Calculated properties

[DFT (LDA)] phosphorus(V) sulfide (P2S5) (Fdd2, no. 43) (remark: doubtful): hole mass (harmonic mean over directions) = 1.309 m_e
[DFT-PBE] K2CuSb (Cmcm, no. 63), (001) biaxial strain, ε = -1%: hole mass (harmonic mean over directions) = 1.286 m_e, energy relative to the unstrained cell = 0.745 meV/atom, mean in-plane stress, positive in tension = -0.324 GPa
[DFT-PBE] BaPbOS (R3m, no. 160), uniaxial strain ∥ [0001]: +1% (remark: doubtful): hole mass (harmonic mean over directions) = 1.021 m_e
[DFT-PBEsol] La2ScAlO6 (C2/m, no. 12), (100) biaxial strain, ε = -1.5% (remark: doubtful): hole mass (harmonic mean over directions) = 1.408 m_e
[PBE+D3(BJ)] magnesium monoxide (MgO): hole mass (harmonic mean over directions) = 0.863 m_e
[DFT-PBE] Y3Sc2In3N8 (Pm) (remark: doubtful): hole mass (harmonic mean over directions) = 3.057 m_e
[DFT-PBEsol] Ge3Si3N8 (P-6, no. 174) (remark: doubtful): hole mass (harmonic mean over directions) = 4.793 m_e
[GFN1-xTB (tight binding)] TiO2(B) (C2/m), +2.4% biaxial strain in the (010) plane, other dimensions held: hole mass (harmonic mean over directions) = 2.901 m_e, energy relative to the unstrained cell = 11.22 meV/atom, mean in-plane stress, positive in tension = 6.613 GPa; vs measured: unstrained TiO2 (anatase, I41/amd): hole mass 0.8 m_e (298 K)